Simulation summary

beta-gallium oxide (C2/m), Gaᵢ center, M_tot = 1 μ_B at q = +2, M_tot = 0 μ_B at q = +1
functional: HISS
remark: one charge is never the lowest (negative U); this method missed its lab check
(+2/+1) charge transition level above the VBM: 4.24 eV
(+2/+1) charge transition level below the CBM: 1.15 eV

diamond cubic Si (Fd-3m), interstitial Ru, in its lowest form at each charge
functional: DD-r²SCAN
remark: the spin is unsure
(+1/0) charge transition level above the VBM: 0.07 eV
pressure derivative of the (+1/0) level position above the valence-band maximum: 1 meV/GPa
d(EC − ET)/dp, +1/0 level: -18 meV/GPa
experimental value: Si (Fd-3m): defect level above the valence band = 0.26 eV (for Ru, donor, probably interstitial, activation energy)

rhombohedral germanium telluride, Bi_Te center
functional: r²SCAN+rVV10 with HSE06 band edges + a hydrogenic model with r²SCAN's band mass
remark: spin-orbit coupling matters here, and is left out; this method missed its lab check
(0/-1) charge transition level above the VBM: 0.00 eV
(0/-1) charge transition level below the CBM: 0.72 eV

cubic boron arsenide, N_As center
functional: HSE06
remark: a charge may not be stable
(0/-1) charge transition level above the VBM: 1.77 eV
(0/-1) charge transition level below the CBM: 0.06 eV

W substituting for S in free-standing monolayer 2H-WS₂
functional: HSE06
remark: such values missed their lab check
(+1/0) charge transition level above the VBM: 0.81 eV
(+1/0) charge transition level below the CBM: 1.55 eV
defect level ε(+1/0) with respect to the vacuum level: -5.30 eV
(0/-1) charge transition level above the VBM: 1.96 eV
(0/-1) charge transition level below the CBM: 0.40 eV
defect level ε(0/-1) with respect to the vacuum level: -4.15 eV

extra Ni atom at an interstitial site inside free-standing monolayer GaSe
functional: r²SCAN+rVV10
remark: such values missed their lab check
(-1/-2) charge transition level above the VBM: 3.21 eV
(-1/-2) charge transition level below the CBM: -0.62 eV
defect level ε(-1/-2) with respect to the vacuum level: -2.87 eV

4H-silicon carbide, Taᵢ center, M_tot = 0 μ_B at q = +1, M_tot = 1 μ_B at q = 0
functional: HISS
remark: this method missed its lab check
(+1/0) charge transition level above the VBM: 2.76 eV
(+1/0) charge transition level below the CBM: 0.93 eV

wurtzite cadmium sulfide, Oᵢ center
functional: DD-RSH-CAM
remark: a lower state may be missing; this method missed its lab check
(+1/0) charge transition level above the VBM: 1.03 eV
(+1/0) charge transition level below the CBM: 1.78 eV

germanium (Ge), C_Ge-Hᵢ associate, lowest-energy configuration for each charge state
functional: DD-r²SCAN
(0/-1) charge transition level above the VBM: 0.44 eV
pressure derivative of the (0/-1) level position above the valence-band maximum: -29 meV/GPa
d(EC − ET)/dp, 0/-1 level: 77 meV/GPa

corundum (alumina), Mo_Al center, lowest-energy configuration for each charge state
functional: DD-r²SCAN
remark: not checked against measurements
(0/-1) charge transition level above the VBM: 7.94 eV
pressure derivative of the (0/-1) level position above the valence-band maximum: 11 meV/GPa
d(EC − ET)/dp, 0/-1 level: 39 meV/GPa

alpha-quartz silica (P3₂21), Os_Si center, M_tot = 2 μ_B at q = +2, M_tot = 1 μ_B at q = +1
functional: DD-r²SCAN
remark: the spin is unsure
(+2/+1) charge transition level above the VBM: 2.29 eV
(+2/+1) charge transition level below the CBM: 8.29 eV

Si substituting for Mo in free-standing monolayer 2H-MoS₂
functional: rev-vdW-DF2
remark: such values missed their lab check
(+1/0) charge transition level above the VBM: -0.04 eV
(+1/0) charge transition level below the CBM: 1.77 eV
defect level ε(+1/0) with respect to the vacuum level: -6.20 eV
(0/-1) charge transition level above the VBM: 0.95 eV
(0/-1) charge transition level below the CBM: 0.78 eV
defect level ε(0/-1) with respect to the vacuum level: -5.21 eV

amorphous indium gallium oxide (1:2 In:Ga) with one O replaced by N, oxygen site, original nearest neighbors: Ga 1.84 Å, In 2.11 Å, In 2.19 Å
functional: r2SCAN
remark: a learned potential made the glass; not checked against measurements, and a related check on crystals missed; one site in one model; includes a lasting rearrangement of the glass
(+1/-1) charge transition level above the VBM: 1.22 eV

hafnon (hafnium silicate), B_Si center
functional: DD-RSH-CAM
remark: the carriers may be the host's own; a charge may not be stable; this method missed its lab check
(+2/+1) charge transition level above the VBM: 1.51 eV
(+2/+1) charge transition level below the CBM: 7.35 eV
(+1/0) charge transition level above the VBM: 2.13 eV
(+1/0) charge transition level below the CBM: 6.73 eV

fluorite calcium fluoride, Ruᵢ center
functional: DD-RSH-CAM
remark: a lower state may be missing; less sure for a partly filled d or f shell; the carriers may be the host's own; a charge may not be stable; the host's gap may be too wide; this method missed its lab check
(+4/+3) charge transition level above the VBM: 3.41 eV
(+4/+3) charge transition level below the CBM: 9.93 eV

IGZO (InGaZnO₄) (P2/m), W_In center, ordered cation arrangement, most stable geometry at each charge q
functional: HSE06
remark: not checked against measurements
(+2/+1) charge transition level above the VBM: 2.64 eV
pressure derivative of the (+2/+1) level position above the valence-band maximum: -22 meV/GPa
d(EC − ET)/dp, +2/+1 level: 45 meV/GPa